Computed values

With r2SCAN+rVV10, we obtain for PbCl2·2H2O in P2_1, #4 a density of 4.12 g/cm³, an energy above competing phases of 14 meV/atom and a cohesive energy of 3.49 eV/atom.
With r²SCAN, we obtain for Ba2O9SrY4 in R32, #155 a density of 5.37 g/cm³, an energy above competing phases of 12 meV/atom and a cohesive energy of 6.49 eV/atom.
Calculations on Ba2AsI2 in C2/m with r2SCAN+rVV10 yield a density of 4.71 g/cm³, an energy above competing phases of 32 meV/atom and a cohesive energy of 3.83 eV/atom.
With r²SCAN, we obtain for bcc molybdenum a density of 10.19 g/cm³, an energy above competing phases of 2 meV/atom, a cohesive energy of 5.63 eV/atom and a states at Fermi level of 0.55 per eV per atom. In experiments on Mo (Im-3m), the density is 10.2 g/cm³ (cubic) and the cohesive energy is 157.3 kcal/mol (bcc, enthalpy of atomization).
Calculations on NaMnCl3 in R3c with r2SCAN+U yield a density of 2.66 g/cm³. When NaMnCl3 (ilmenite type, R-3) is measured, the density is 2.62 g/cm³ (293 K, immersion in toluene).
With r²SCAN, we obtain for KMnO4 (permanganate of potash) in Pnma, #62 a density of 2.80 g/cm³, an energy above competing phases of 23 meV/atom and a cohesive energy of 4.13 eV/atom. Experimentally, it has a density of 2.7 g/cm³ (given as specific gravity) and a cohesive energy of 2203.8 kJ/mol, or 3.8068 eV per atom (enthalpy of atomisation at 298.15 K).
With r²SCAN, we obtain for Li2O9V7 in C2/m, #12 a density of 5.14 g/cm³, an energy above competing phases of 3 meV/atom, a cohesive energy of 5.82 eV/atom and a states at Fermi level of 0.25 per eV per atom.
With r²SCAN, we obtain for T′-La2O4Pd in I4/mmm, #139 a density of 7.16 g/cm³, an energy above competing phases of 43 meV/atom, a cohesive energy of 6.15 eV/atom and a states at Fermi level of 0.39 per eV per atom. Measurements on La2O4Pd (I4/mmm) find a density of 7.177 g/cm³ (powder, X-ray).
With r2SCAN+rVV10, we obtain for beta-Pb3(PO4)2 in R-3m a density of 7.78 g/cm³, an energy above competing phases of 5 meV/atom and a cohesive energy of 5.12 eV/atom. As measured, Pb3(PO4)2 (low-temperature monoclinic, C2/c) has a density of 7.43 g/cm³ (single crystal, X-ray density).
Calculations on Na2PdTe2 in C2/m, #12 with r2SCAN+rVV10 yield a density of 4.94 g/cm³ and a cohesive energy of 3.12 eV/atom.
Calculations on Al3C2Fe10Zn3 in Pmm2, #25 with GGA-PBE yield a density of 6.98 g/cm³, an energy above competing phases of 32 meV/atom, a cohesive energy of 4.47 eV/atom and a states at Fermi level of 0.79 per eV per atom.
Calculations on ZnInAlTe4 in I-4 with r2SCAN+rVV10 yield a density of 5.30 g/cm³ and a cohesive energy of 3.10 eV/atom.
With GGA-PBE, we obtain for CaCs2Te2 in Cmc2_1, #36 a density of 3.66 g/cm³, an energy above competing phases of 48 meV/atom and a cohesive energy of 2.87 eV/atom.
Calculations on ORaTe2Ti2 in P4/mmm, #123 with r²SCAN yield a density of 6.77 g/cm³, an energy above competing phases of 162 meV/atom, a cohesive energy of 4.75 eV/atom and a states at Fermi level of 0.31 per eV per atom.
Calculations on B8Mo7Ta4 in Immm, #71 with GGA-PBE yield a density of 11.11 g/cm³, an energy above competing phases of 29 meV/atom, a cohesive energy of 7.23 eV/atom and a states at Fermi level of 0.36 per eV per atom.
Calculations on La2Rb2S6Ti in P-31m, #162 with r2SCAN+rVV10 yield a density of 3.55 g/cm³ and a cohesive energy of 4.92 eV/atom.
With r2SCAN+U, we obtain for Sr2FeWO6 in P21/c a density of 6.70 g/cm³ and an energy above competing phases of -36 meV/atom.
Calculations on Pb2(SO4)(S2O3) in Cm with GGA-PBE yield a density of 4.71 g/cm³, an energy above competing phases of 70 meV/atom and a cohesive energy of 4.29 eV/atom.
With r2SCAN+U, we obtain for NiTiO3 (nickel titanium trioxide) in Imm2, #44 a density of 4.85 g/cm³. When NiTiO3 (hexagonal, R-3) is measured, the density is 5 g/cm³ (298 K).
Calculations on ordered LaNiSb0.5P0.5 in Pmmn, #59 with GGA-PBE yield a density of 7.01 g/cm³, an energy above competing phases of 13 meV/atom, a cohesive energy of 5.05 eV/atom and a states at Fermi level of 0.38 per eV per atom.
Calculations on Br3Cl6K3Mo2 in P1, #1 with r2SCAN+U+rVV10 yield a density of 3.21 g/cm³ and an energy above competing phases of 38 meV/atom.
With r2SCAN+rVV10, we obtain for alpha-germanium(II) selenide in Pnma, #62 a density of 5.36 g/cm³, an energy above competing phases of 26 meV/atom and a cohesive energy of 3.59 eV/atom. Experimentally, it has a density of 5.6 g/cm³ (orthorhombic, 298 K) and a cohesive energy of 642 kJ/mol, or 3.33 eV per atom (heats of formation).
With r²SCAN, we obtain for IrNbO6Sr2 in C2/m, #12 a density of 7.32 g/cm³, an energy above competing phases of 4 meV/atom and a cohesive energy of 6.04 eV/atom.
Calculations on CrV(BO3)2 in R-3 with r²SCAN yield a density of 4.16 g/cm³, an energy above competing phases of -2 meV/atom and a cohesive energy of 6.34 eV/atom.